Computed values

Q: What does a collision-limit estimate on CCSD(T)//PBE0-D3(BJ) give for the gas-phase reaction Sn(iPr)4 → Sn(iPr)3 + iPr (remark: not checked against measurements)?
A: The common logarithm of an upper bound on the high-pressure-limit rate constant in s⁻¹ at 200 °C is -8.2, the common logarithm of an upper bound on the high-pressure-limit rate constant in s⁻¹ at 300 °C is -3.1 and the common logarithm of an upper bound on the high-pressure-limit rate constant in s⁻¹ at 400 °C is 0.4.

Task: estimate the optB88-vdW//rev-vdW-DF2 result for the reaction Mo(C6H6)2* → Mo(C6H6)* + C6H6* on Si-terminated Mo3Si(110) (remark: the same calculation in rev-vdW-DF2 missed its lab check; the path may rise further; only an estimate, as no saddle converged).
Answer: activation energy from the adsorbed reactant 2.22 eV and E_a,app (from the gas-phase reactant) 1.12 eV

Task: estimate the r²SCAN result for an O atom (bonded to 2 In, 1 Ga and 1 Zn; 2.54 Å from the defect) at an O vacancy (charge 0; the missing O was bonded to 3 In and 1 Ga; nearest metals In at 1.4 Å, Ga at 2.1 Å, In at 2.3 Å, In at 2.6 Å and Zn at 3.3 Å) in amorphous oxide with a metal composition of In:Ga:Zn = 3:2:1 (remark: such values missed their lab check; a learned potential made the glass; it may ionize in a larger cell).
Answer: oxygen-17 quadrupolar coupling C_Q 4.56 MHz and η_Q 0.38

Q: What does ωB97M-V//ωB97X-D3(BJ) give for gaseous ZrCl(OH)3 (name: chlorotrihydroxozirconium)?
A: The Cl 3p contribution to the orbital from which the electron is removed in vertical ionisation is 80 %, the O 2p contribution to the orbital from which the electron is removed in vertical ionisation is 18 % and the RMS radius of the vertically ionized orbital is 1.7 angstrom.

Q: What does r²SCAN give for the asymmetric 54.0° grain boundary (-2 -11 8)/(-4 -1 2) (Σ63) in L12 Al3Sc (remark: not checked against measurements)?
A: The specific grain boundary energy is 1.17 J m⁻².

Q: What does PBEsol give for the band of the rock of SiH3 bonded to O (2 modes per cell) at the reacting site before the step O-H* + O-SiH3* → (O)2SiH2* + H2 (earlier: SiH3(NiPr2) binds at O-H and loses NiPr2 as HNiPr2) on amorphous SiO₂ surface model (OH coverage = 4.1 nm⁻²) (1.5 nm² surface cell) (remark: not checked against measurements; one small patch, and a learned potential made the glass; less sure, as it couples to atoms that were held)?
A: The out-of-plane IR intensity per cell is 18 km/mol.

Q: What does r²SCAN-D4//ωB97X-D3(BJ) give for the production of HOCO⁻ plus CF₃ by dissociative attachment of a free electron to vapor-phase CF₃COOH (parent molecule: trifluoroacetic acid) (remark: not checked against measurements)?
A: The reaction threshold energy from thermochemistry at 0 K is 2.31 eV.

Q: What does PBEsol + Boltzmann transport with a constant relaxation time give for Rh₅Ge₃ in Pbam, No. 55 (r²SCAN geometry, c < a < b setting) (remark: the same calculation in r2SCAN missed its lab check on Hall coefficients for a constant mean free path; a component's sign depends on the scattering that is assumed)?
A: The 295 K ordinary Hall coeff. (low field, B along a, − for electrons, + for holes) is -0.620 ×10⁻¹⁰ m³/C, the ordinary low-field Hall coefficient R_H for B ∥ b at 295 K (negative for electrons) is 2.17 ×10⁻¹⁰ m³/C, the ordinary Hall resistivity per unit field ρ_H/B at 295 K for weak B along c (negative for electron-like conduction) is -0.051 ×10⁻¹⁰ m³/C and the low-field ordinary Hall constant at 295 K, averaged over field directions (positive if hole-like) is 0.500 ×10⁻¹⁰ m³/C.

Q: What does PBEsol ΔSCF on r²SCAN+rVV10 geometries give for an Al atom (bonded to 3 C, and to N of the surface) of intact adsorbed AlMe3 on pristine β-Si₃N₄(0001) (adsorbate coverage of 0.67 per nm²) (remark: its lab check passed, but had no case like this; the surface is metastable, as it has a lower form; its calibration, in a metal, may not carry over; at best metastable, as a reacted form is lower)?
A: The Al 2p3/2 core-electron binding energy (CEBE) from the adsorbate-free substrate's vacuum level on a scale anchored to one measured line is 80.79 eV.

Task: estimate the PBEsol result for carbon on the silicon site (CSi) in rhodium monosilicide in Pnma, No. 62 (remark: not checked against measurements).
Answer: defect formation energy relative to the lowest-energy C site at the Rh-rich limit where a native defect becomes spontaneous 0.00 eV, defect formation energy relative to the lowest-energy C site at the Si-rich limit where a native defect becomes spontaneous 2.32 eV and ΔE_f relative to the most stable C site (midpoint chemical potentials) 0.00 eV

Q: What does r²SCAN-D4//ωB97X-D3(BJ) give for I⁻ production by DEA to gas-phase SiCl₂BrI with SiCl₂Br as the neutral fragment (remark: not checked against measurements)?
A: The reaction threshold energy from thermochemistry at 0 K is -0.09 eV.

Task: estimate the r²SCAN result for a Zn atom (with a share of the trapped electrons; neighbours O at 1.93, 2.02 and 2.24 Å; nearest metal Zn at 2.42 Å; 3.48 Å from the defect) at interstitial H (charge -1; as a hydroxyl; nearest metals In at 2.7 Å, In at 2.8 Å, Ga at 3.2 Å, In at 3.5 Å and Zn at 3.5 Å) in InGaZnO₄ quenched into the amorphous state at 270 K ps⁻¹ (remark: such values missed their lab check; a learned potential made the glass; it may ionize in a larger cell; metals trap two of the electrons, and in HSE06 such forms are almost never as stable as charge +1).
Answer: C_Q(⁶⁷Zn) 24.7 MHz and η_Q 0.63